{"compound": "AlN", "system": "complex of an Y-for-Al substitution and H in an interstitial position, charge 0, spin 1/2, about Cs symmetry, nucleus: Al with 4 N at 1.88 to 1.89 Å, 3.9 Å from the atom with the most spin, mean of 2 alike", "method": "PBEsol on HSE06 geometries", "remark": "this charge is never the stable one", "²⁷Al CQ [MHz]": 1.59, "∫(ρ↑ − ρ↓) dV over the atom's Voronoi cell [electrons]": 0.015}